First-principles data

## ordered Hf0.5Zr0.5O2 (space group Pc), Mg on the Hf site neighboring W on the Hf site, polar orthorhombic phase, Hf and Zr in alternate (001) planes, charge -1, spin 1/2, about C1 symmetry, nucleus: Zr with 7 O at 2.02 to 2.26 Å, 3.44 Å from the atom with the most spin
DD-PBE0 on HSE06 geometries results
remark: not checked against measurements; the sign means little, as η is near 1
quadrupolar coupling constant of ⁹¹Zr: -21.7 MHz

## wurtzite AlN (space group P63mc), Hf on Al's site next to Zr on Al's site, charge -1, spin 1/2, about Cs symmetry, nucleus: Zr with 5 N at 2.11 to 2.67 Å, part of the defect and with the most spin
PBEsol on HSE06 geometries results
remark: not checked against measurements; the sign means little, as η is near 1
quadrupolar coupling constant of ⁹¹Zr: 26.6 MHz

## monoclinic HfO2, Zr on the Hf site neighboring a Cu interstitial, charge +2, spin 1/2, about C1 symmetry, nucleus: Zr with 7 O at 2.04 to 2.26 Å, part of the defect, 3.8 Å from the atom with the most spin
HSE06 results
remark: not checked against measurements
quadrupolar coupling constant of ⁹¹Zr: -24.3 MHz
EFG asymmetry parameter η: 0.72

## monoclinic ZrO2 (space group P2_1/c), Ca on the Zr site neighboring F on the O site, charge 0, spin 1/2, on the O site with 3 Zr at a mean 2.09 Å, about C1 symmetry, nucleus: Zr with 7 O at 2.05 to 2.30 Å, 4.03 Å from the atom with the most spin
HSE06 results
remark: this charge is never the stable one; the sign means little, as η is near 1
quadrupolar coupling constant of ⁹¹Zr: 25.0 MHz
EFG asymmetry parameter η: 0.91

## hexagonal La2O3 (space group P-3m1), F on O's site next to Zr on La's site, charge -1, spin 1/2, on the O site with 6 La at a mean 2.73 Å, about C1 symmetry, nucleus: Zr with 5 O at 2.05 to 2.20 Å, part of the defect, 4.22 Å from the atom with the most spin
HSE06 results
remark: the cell is far too small for this state
quadrupolar coupling constant of ⁹¹Zr: -71.1 MHz
EFG asymmetry parameter η: 0.28
spin-up minus spin-down electron count in the atom's Voronoi cell: 0.001 electrons
PAW-sphere p spin population of the atom: 0.001 electrons
d-projected spin magnetization within the atom's PAW sphere: -0.002 electrons

## α-Al2O3, Cl on the O site neighboring Zr on the Al site, charge +1, spin 1/2, about C1 symmetry, nucleus: Zr with 5 O at 2.01 to 2.27 Å and 1 Cl at 2.39 Å, part of the defect and with the most spin
r2SCAN on HSE06 geometries results
remark: not checked against measurements
quadrupolar coupling constant of ⁹¹Zr: -70.8 MHz

## ZrSiO4 (space group I41/amd), P on Si's site next to a vacancy of Zr, charge 0, spin 1/2, about C1 symmetry, nucleus: Zr with 8 O at 2.12 to 2.28 Å, 4.22 Å from the atom with the most spin
DD-PBE0 on HSE06 geometries results
remark: this charge is never the stable one
quadrupolar coupling constant of ⁹¹Zr: 13.4 MHz
spin-up minus spin-down electron count in the atom's Voronoi cell: 0.000 electrons

## α-quartz SiO2, P on the Si site neighboring Zr on the Si site, charge 0, spin 1/2, about C1 symmetry, nucleus: Zr with 5 O at 1.92 to 2.76 Å, part of the defect, 3.15 Å from the atom with the most spin
DD-PBE0 on HSE06 geometries results
remark: this charge is never the stable one
quadrupolar coupling constant of ⁹¹Zr: 45.6 MHz
spin-up minus spin-down electron count in the atom's Voronoi cell: 0.001 electrons

## cubic Y2O3 (space group Ia-3), Ca on Y's site next to Zr on Y's site, charge -1, spin 1/2, on the Y site with 6 O at a mean 2.28 Å and the Y site with 6 O at a mean 2.28 Å, about C1 symmetry, nucleus: Zr with 6 O at 2.14 to 2.29 Å, part of the defect and with the most spin
HSE06 results
remark: not checked against measurements
quadrupolar coupling constant of ⁹¹Zr: -24.7 MHz
EFG asymmetry parameter η: 0.70